Simulation summary

HSE run on CuGaCl2I2 in P1, neutral I vacancy (site 2 of 2), 36-atom cell finished: calculated max. energy gap near EF = 1.637 eV, calculated occupied-unoccupied gap = 1.637 eV, total spin magnetic moment of the cell = 1 Bohr magnetons, largest local magnetic moment (spin contribution) = 0.324 Bohr magnetons
HSE run on orthorhombic Al5Ga2N7 in Imm2, orthorhombic, point defect O_{N} (site 2 of 4), 7.14% O-doped (remark: doubtful: a hybrid seldom loses a moment, so this one has probably kept a false state from its start) finished: calculated max. energy gap near EF = 3.230 eV, calculated occupied-unoccupied gap = 0.000 eV, total spin magnetic moment of the cell = 0.111 Bohr magnetons, largest local magnetic moment (spin contribution) = 0.004 Bohr magnetons
HSE run on Mg4Zn4S5Te3 in P3m1, As substituting for Te (site 3 of 3), 1 in 9 finished: calculated max. energy gap near EF = 0.807 eV, calculated occupied-unoccupied gap = 0.000 eV
PBE0@PBE run on tetragonal HgSeTe2Zn2 in I-4m2, tetragonal finished: calculated max. energy gap near EF = 1.671 eV, calculated occupied-unoccupied gap = 1.671 eV
r2SCAN+D3(BJ) run on trigonal Ga8Se5Te3 in P3m1, trigonal finished: calculated max. energy gap near EF = 0.850 eV, calculated occupied-unoccupied gap = 0.850 eV
DSH run on Cd6S4SeTe in R3, neutral S vacancy (site 1 of 2), 24-atom cell finished: calculated max. energy gap near EF = 2.210 eV, calculated occupied-unoccupied gap = 2.210 eV
HSE run on GaAlSb2 in I-42d finished: calculated max. energy gap near EF = 1.381 eV, calculated occupied-unoccupied gap = 1.381 eV
r2SCAN+D3(BJ) run on rhombohedral Ba2LaO6Ru in R-3, rhombohedral, point defect Lu_{Ba}, 1/6 substitution (remark: not the ground state) finished: calculated max. energy gap near EF = 1.446 eV, calculated occupied-unoccupied gap = 0.000 eV
GW (G₀W₀@r2SCAN) run on Ba3MgTaNbO9 in P3m1 finished: calculated max. energy gap near EF = 4.724 eV, calculated occupied-unoccupied gap = 4.724 eV
r²SCAN run on monoclinic BC4CsN4 in C2/c, monoclinic, point defect Cd_{B}, 1/4 substitution finished: calculated max. energy gap near EF = 5.297 eV, calculated occupied-unoccupied gap = 0.517 eV
WC run on rhombohedral Mg3O6W in R-3, rhombohedral finished: calculated max. energy gap near EF = 3.397 eV, calculated occupied-unoccupied gap = 3.397 eV
B3PW91 run on Ca6GeO8 in Fm-3m, neutral Ca vacancy, 30-atom cell (remark: doubtful: the run may have ended in a false, metastable or unconverged electronic or spin state) finished: calculated max. energy gap near EF = 3.191 eV, calculated occupied-unoccupied gap = 0.000 eV, largest local magnetic moment (spin contribution) = 0.370 Bohr magnetons